Calculated properties

crystal; space group; functional; computed band gap [eV]
CaLaCrVO6; Pc; r2SCAN+U; 1.2
Ag2MnF6; P-3; r2SCAN+U; 1.6